Computed values

| compound | system | functional | remark | lowest principal value of the force dipole tensor at defect charge q = -2, Fermi level at the top of the valence band (positive when it dilates the crystal) [eV] | elastic dipole P_mid (intermediate eigenvalue, positive for outward expansion of the crystal), charge -2, EF = VBM [eV] | P1 in the -2 charge state for EF = Ev (elastic dipole principal values ordered P1 ≥ P2 ≥ P3, positive for dilatation of the crystal) [eV] |
|---|---|---|---|---|---|---|
| rhombohedral perovskite LaAlO3 | Sr-Sr pair (Sr_La–Sr_La), in its lowest form at each charge | HSE06 | rough, as the host's stress is far from linear; the pair may not be bound; not checked against measurements | -0.4 | 1.1 | 4.1 |